Simulation summary

Calculations on ordered Ta$_{2.5}$Nb$_{0.5}$In (space group I4/mmm) with PBEsol+DMFT yield a theoretical E$_g$ of 0.00 eV.
With vdW-DF3-opt2, we obtain for Ga$_3$AlN$_2$P$_2$ (space group R3m) a density of states within about 0.2 eV of the Fermi energy of 0.079 states/eV per atom.
With HSE06 hybrid DFT, we obtain for a neutral interstitial O atom in Pb$_2$Cd$_2$SSe$_3$ (space group P1) (supercell of 32 atoms) a theoretical largest E$_g$ near the Fermi energy of 1.863 eV and a theoretical energy separation between the highest filled and lowest empty states of 1.863 eV.
With vdW-DF3-opt1, we obtain for the (001) facet of MoNi$_2$ (space group I4/mmm) (d$_{slab}$ = 16.1 Å) a density of states within about 0.2 eV of the Fermi energy of 1.033 states/eV per atom.
With DFT (PBEsol), we obtain for the (0001) facet of Pt$_2$Te (space group P6$_3$/mmc) (d$_{slab}$ = 8.7 Å) a work function φ of 5.16 eV.
Calculations on the (11$\bar{2}$0) facet of ScS (scandium monosulfide) (space group P6$_3$/mmc) (d$_{slab}$ = 3.6 Å) with r2SCAN meta-GGA yield a work function φ of 3.73 eV.
With optB86b-vdW, we obtain for MoVS3Se (space group Pmm2) a density of states within about 0.4 eV of the Fermi energy of 0.555 states/eV per atom.
Calculations on AgCuAl (space group P2$_1$/m) with vdW-DF-C09 yield a ΔE$_f$ of -0.11 eV/atom.
With r2SCAN meta-GGA, we obtain for the (100) surface of Ag2SnS2Te (space group Cmc21) (6.1 Å film) an ionization energy of 5.69 eV.
With HISS, we obtain for the (100) facet of Ba$_2$InO$_3$Cl (space group P4/nmm) (d$_{slab}$ = 6.3 Å) a theoretical minimum direct energy gap of 3.748 eV.
With DFT-LDA, we obtain for the (11$\bar{2}$0) facet of ScAg$_2$InO$_4$ (space group P$\bar{3}$m1) (d$_{slab}$ = 8.1 Å) an electron affinity (EA) of 4.34 eV.
With MVS, we obtain for CuInTe$_2$ (copper indium telluride) (space group R3m) a density of states within about 0.4 eV of the Fermi energy of 0.057 states/eV per atom.
With DFT (PBEsol), we obtain for the (100) surface of InGaSSe (space group P2/m) (18.9 Å film) a work function φ of 4.63 eV.
With PBEsol+DMFT, we obtain for a neutral B monovacancy in HfFe$_2$B$_2$ (space group I4/mmm) (supercell of 40 atoms) a maximum PM-phase persistent d-shell moment of 1.297 μB and a maximum equal-time d-shell moment of 2.099 μB.
Calculations on Ta4Ir5Zn (space group P4/mmm) with r2SCAN meta-GGA yield a density of states within about 0.2 eV of the Fermi energy of 0.699 states/eV per atom.
Calculations on the (100) facet of LaPtPdGa$_2$ (space group P4/nmm) (d$_{slab}$ = 8.6 Å) with HSE12s yield a work function φ of 3.90 eV.
Calculations on MoW$_2$Pt$_{12}$ (space group I4/m) with DFT (PBEsol) yield a cell volume per atom of 15.0 Å³/atom.
With r2SCAN+D3(BJ), we obtain for a neutral S monovacancy (next to 1 Mo and 2 Nb) in Nb$_2$MoVS$_8$ (space group Pmm2) (supercell of 24 atoms) a mean outward relaxation of the nearest neighbours around the defect of 0.033 Å and a maximum host-atom displacement of 0.110 Å.
Calculations on Sc$_2$ZnAl (space group P4/mmm) with r2SCAN meta-GGA yield an a of 3.336 Å and a c lattice constant of 6.795 Å.
Calculations on a Ga substitutional on Sn (site 1 of 2) in a sheet of Sn$_3$Se$_4$ (1-in-12 replacement) with SCAN+rVV10 (remark: doubtful: the cells may differ in a second way, such as a distortion that only some of them made, so their differences needn't come from the stated change) yield a work function φ of 5.46 eV.
Calculations on the (11$\bar{2}$0) facet of LaNiO$_6$I (space group P312) (d$_{slab}$ = 5.2 Å) with SOGGA yield a maximum local spin moment of 0.898 μB.
With PET-MAD-S 1.6 (machine-learned potential), we obtain for a Pb substitutional on Sr in alpha-strontium cyanamide (1-in-8 replacement) a substitution energy of 4.10 eV.
With DFT (PBEsol), we obtain for the (10$\bar{1}$0) facet of Y$_6$MnAs$_2$ (space group P$\bar{6}$2m) (d$_{slab}$ = 13.5 Å) a work function φ of 3.01 eV.
With r2SCAN meta-GGA, we obtain for the (10-10) surface of ZrPdSi (space group P-62m) (11.4 Å film) a surface energy per unit area of 2.34 J/m^2.